First-principles data

| Formula | Symmetry | System | Functional | Remark | Result |
|---|---|---|---|---|---|
| gaseous MoO2(tBu-amd)2 | - | tBu-amd: N,N'-di-tert-butylacetamidinato | PBE0-D3(BJ) | - | central-atom-to-ligand Mo-O distance 1.684 Å; closest Mo-N separation between the central atom and its ligands 2.115 Å; longest center-to-ligand Mo-N distance 2.303 Å; intrinsic atomic orbital charge on the central Mo 1.70 e; QTAIM atomic charge q(Mo) at the central atom 2.64 e |
| H at an interstitial site in a-InGaZnO4 | - | - | HSE06 (relaxed in HSE06) | a learned potential made the glass; not checked against measurements; the RPA puts such levels lower in energy | standard deviation over sites of the (+1/-1) transition level (only hydride configurations counted for charge -1) 0.19 eV |
| substitutional Mn atom in the top layer of Cu(110) | - | - | rev-vdW-DF2 | this method missed its lab check on pure metals | E_sub (vs. free Mn atom and solid Cu) -3.37 eV; solute segregation energy (zero at the corresponding site 3.7 Å deep, negative where this site is more stable) 0.00 eV |
| gaseous RhCp(CO)(NMe3) | - | name: carbonyl(cyclopentadienyl)(trimethylamine)rhodium | binary-encounter-Bethe (BEB) theory on Hartree-Fock orbitals with an ωB97M-V threshold | not checked against measurements; Hartree-Fock's electronic state may differ from DFT's | total EI cross section (8 eV) 0.552 Å²; total EI cross section (10 eV) 1.40 Å²; total EI cross section (12 eV) 2.72 Å²; total EI cross section (15 eV) 5.07 Å²; total EI cross section (20 eV) 10.7 Å²; total EI cross section (30 eV) 19.8 Å² |
| amorphous SiO2 surface with an OH density of 4.1 nm⁻² | - | reaction O-H* + HfI4 → O-HfI3* + HI at a full inhibitor layer of butylphosphonic acid (bound by BuPO3H2 + OH* → PC4H10O3* + H2O; 3.4 per nm²), surface cell area 1.45 nm² | HSE06-D3(BJ)//r2SCAN+rVV10 | not checked against measurements; an unconfirmed saddle; one patch of a glass that a learned potential made; the slab has a lower form | transition-state energy relative to the separated reactants 0.77 eV; activation barrier relative to the adsorbed state 2.80 eV; inhibitor-induced shift in transition-state energy (inhibited minus uninhibited surface, each at its best site) 1.71 eV |
| Zn and Si co-doped wurtzite GaN (16.7% and 16.7% of cation sites, respectively) | - | σ = 0, single SQS configuration, Ga32Zn8Si8N48 | HSE06 | not checked against measurements | static dielectric constant perpendicular to c at fixed strain 9.68; low-frequency dielectric constant for E ∥ c, clamped cell 10.64 |
| Be + Cr system (two neutral atoms in free space) | - | lowest-lying state found, central collision (b = 0), energy in the centre-of-mass frame | scalar-relativistic CCSD(T) | not checked against measurements | turning-point distance for a collision energy of 1 eV 1.773 Å; turning-point distance for a collision energy of 3 eV 1.563 Å; turning-point distance for a collision energy of 10 eV 1.182 Å; turning-point distance for a collision energy of 30 eV 0.902 Å; turning-point distance for a collision energy of 100 eV 0.669 Å; turning-point distance for a collision energy of 300 eV 0.462 Å |
| Ru(0001) surface with a 1/4 ML p(2×2) oxygen adlayer in hcp hollow sites | - | C atom (bonded to 3 H and C; one of 2 alike) of intact adsorbed iPrOH, surface concentration Γ = 0.99 nm⁻² | r2SCAN on r2SCAN+rVV10 geometries | - | Bader effective charge of carbon in the ground state 0.01 e; spread of initial-state C 1s binding-energy shifts over like sites (maximum minus minimum) 0.15 eV |
| loss of SH from gas-phase SnH3(SH)⁺ to form SnH3⁺ | - | - | ωB97M-V//ωB97X-D3(BJ) | not checked against measurements | energy of dissociation at 0 K 1.41 eV |
| transfer of Ni2(C5H5)2(CO)2 from the crystal to the gas phase | - | P-1 molecular crystal, primitive cell of 4 formula units, disorder represented by an ordered model | PBE0-D4//rev-vdW-DF2 | the same calculation in rev-vdW-DF2 missed its lab check on differences between like compounds | ΔE_sub (static, no vibrations) 99.2 kJ mol⁻¹; subl. enthalpy (298 K, ΔE_static − 2RT approximation) 94.2 kJ mol⁻¹; D4 term of the sublimation energy excluding zero-point and thermal effects 104.4 kJ mol⁻¹ |
| c-Si | - | As_Si-C_Si associate, charge -1, atom: C with 3 Si at 1.87 to 1.88 Å, part of the defect | r2SCAN ΔSCF | such values missed their lab check; one k-point can split like atoms by about 0.3 eV | ΔE_B(C 1s) relative to C_Si (q = 0) -2.20 eV; C 1s BE shift due to initial-state effects, relative to the C-on-Si defect at q = 0 -1.92 eV; core-hole screening contribution to the C 1s binding-energy shift with respect to substitutional C_Si with charge 0 -0.28 eV |
| cubic Y2O3 | No. 206 | V_O-V_Y associate, charge -1, on the Y site with 6 O at 2.25 to 2.33 Å, atom: Y with 5 O at 2.14 to 2.28 Å, 2.5 Å from the defect | PBEsol ΔSCF on r2SCAN geometries | such values missed their lab check, which had only other elements | Y 3d binding energy shift with respect to the corresponding site in the pristine bulk 0.16 eV; Y 3d core-level shift with respect to the site-averaged pristine bulk value 0.13 eV |